Formula  Space group  System  Theory  Remark  Result
MgCd₅Se₂Te₄  #156  As_Te (site 3 of 4), 1 in 12  r²SCAN  -  ΔE_sub 1.87 eV
HfTiAsP  #164  Ge_As, 1 in 8  r2SCAN+rVV10  -  ΔE_sub 1.16 eV
CaCuO₂ (calcium copper oxide)  #123  Ag_Ca, 1 in 8  HSE06  -  average DOS within approximately ±0.4 eV of the Fermi level 0.162 states/eV per atom
Al8PAs3Sb4  Pm  In substituting for Al (site 7 of 8), 1 in 16  r²SCAN  -  ΔE_sub 0.43 eV
NbAu2  I4/mmm  (001) surface, 12.1 Å film  HSE06  doubtful  E_vac − EF 4.22 eV
AlGaS₃ (aluminum gallium sulfide)  #9  -  LDA  doubtful  electron effective mass m* 0.49 m_e
Mo₂Ga₂C (molybdenum gallium carbide)  #194  Ni_Ga, 1 in 16  HSE12s  -  average DOS within approximately ±0.4 eV of the Fermi level 0.372 states/eV per atom
MgTa₄Rh₅ intermetallic  #123  (101) facet, 11.4 Å film  r2SCAN+SOC  -  average DOS within approximately ±0.2 eV of the Fermi level 0.696 states/eV per atom